Computed values

PET-OMat-S (machine-learned potential) gives NbPt$_{3}$ in Pm$\bar{3}$m, #221 a longitudinal acoustic velocity (polycrystalline average) of 4.477 km s⁻¹, a transverse acoustic velocity v$_{T}$ in polycrystalline form of 2.122 km s⁻¹ and a Debye characteristic temperature from elastic data of 282.0 K.

HSE12s gives Co$_{2}$RuSn in Fm$\bar{3}$m, #225 (remark: doubtful: the cell is unstable against strain in DFT) a longitudinal acoustic velocity (polycrystalline average) of 4.749 km s⁻¹, a transverse acoustic velocity v$_{T}$ in polycrystalline form of 2.542 km s⁻¹ and a Debye characteristic temperature from elastic data of 343.9 K.

PBEsol gives CuAg2C3N3S3 in Cm a longitudinal acoustic velocity (polycrystalline average) of 4.059 km s⁻¹, a transverse acoustic velocity v$_{T}$ in polycrystalline form of 1.742 km s⁻¹ and a Debye characteristic temperature from elastic data of 216.7 K.

PBEsol predicts that MgHgS2 in P3m1 has a longitudinal acoustic velocity (polycrystalline average) of 4.003 km s⁻¹, a transverse acoustic velocity v$_{T}$ in polycrystalline form of 1.795 km s⁻¹ and a Debye characteristic temperature from elastic data of 209.0 K.

PBEsol predicts that Ag$_{2}$GaBSSe$_{3}$ in P1, #1 has a longitudinal acoustic velocity (polycrystalline average) of 4.112 km s⁻¹, a transverse acoustic velocity v$_{T}$ in polycrystalline form of 2.023 km s⁻¹ and a Debye characteristic temperature from elastic data of 247.5 K.

EAM (force field) predicts that ZrAgAu4 in F-43m has a longitudinal acoustic velocity (polycrystalline average) of 3.464 km s⁻¹, a transverse acoustic velocity v$_{T}$ in polycrystalline form of 1.424 km s⁻¹ and a Debye characteristic temperature from elastic data of 180.7 K.

PET-OMat-S (machine-learned potential) gives AgAl$_{7}$ in Fm$\bar{3}$m, #225 a longitudinal acoustic velocity (polycrystalline average) of 5.274 km s⁻¹, a transverse acoustic velocity v$_{T}$ in polycrystalline form of 2.405 km s⁻¹ and a Debye characteristic temperature from elastic data of 316.2 K.

PBEsol predicts that VFePt$_{2}$ in P4/mmm, #123 (remark: doubtful) has a longitudinal acoustic velocity (polycrystalline average) of 5.279 km s⁻¹, a transverse acoustic velocity v$_{T}$ in polycrystalline form of 3.055 km s⁻¹ and a Debye characteristic temperature from elastic data of 423.6 K.

MACE-MPA-0 (machine-learned potential) predicts that ZrCuIn in F$\bar{4}$3m, #216 has a longitudinal acoustic velocity (polycrystalline average) of 4.540 km s⁻¹, a transverse acoustic velocity v$_{T}$ in polycrystalline form of 2.493 km s⁻¹ and a Debye characteristic temperature from elastic data of 302.1 K.

PET-OMAD-S (machine-learned potential) predicts that Zr$_{3}$TaN in Pm$\bar{3}$m, #221 has a longitudinal acoustic velocity (polycrystalline average) of 5.110 km s⁻¹, a transverse acoustic velocity v$_{T}$ in polycrystalline form of 2.650 km s⁻¹ and a Debye characteristic temperature from elastic data of 339.5 K.

PBEsol predicts that Ti3TaNb2Mo3Al3 in Cmm2 has a longitudinal acoustic velocity (polycrystalline average) of 5.970 km s⁻¹, a transverse acoustic velocity v$_{T}$ in polycrystalline form of 3.217 km s⁻¹ and a Debye characteristic temperature from elastic data of 423.9 K.

PBEsol gives LaRh2Pt3 in Cmmm a longitudinal acoustic velocity (polycrystalline average) of 4.693 km s⁻¹, a transverse acoustic velocity v$_{T}$ in polycrystalline form of 2.476 km s⁻¹ and a Debye characteristic temperature from elastic data of 316.1 K.

PBEsol predicts that Zr3TiZn2N2 in Pm has a longitudinal acoustic velocity (polycrystalline average) of 6.018 km s⁻¹, a transverse acoustic velocity v$_{T}$ in polycrystalline form of 3.399 km s⁻¹ and a Debye characteristic temperature from elastic data of 457.6 K.

PBEsol predicts that Ba2Ga4TeSe7 in Pm has a longitudinal acoustic velocity (polycrystalline average) of 3.119 km s⁻¹, a transverse acoustic velocity v$_{T}$ in polycrystalline form of 1.753 km s⁻¹ and a Debye characteristic temperature from elastic data of 189.3 K.

PET-MAD-S 1.6 (machine-learned potential) gives TiTaWAl in F$\bar{4}$3m, #216 a longitudinal acoustic velocity (polycrystalline average) of 4.551 km s⁻¹, a transverse acoustic velocity v$_{T}$ in polycrystalline form of 2.263 km s⁻¹ and a Debye characteristic temperature from elastic data of 297.5 K.

PET-OMAD-S (machine-learned potential) predicts that PdCu4Sn in F-43m has a longitudinal acoustic velocity (polycrystalline average) of 4.192 km s⁻¹, a transverse acoustic velocity v$_{T}$ in polycrystalline form of 1.813 km s⁻¹ and a Debye characteristic temperature from elastic data of 256.8 K.